DFT results

Calculations on TaFe4Cd in F-43m with HISS yield a D(E) averaged from about 0.2 eV below to about 0.2 eV above EF of 0.403 states/eV per atom, a spin polarization near EF of -25.99 % and a largest on-site spin moment of 3.116 Bohr magnetons. With r²SCAN+rVV10, we obtain for Sc4PtNi2Sn in R-3m a V/N of 17.7 Å3/atom.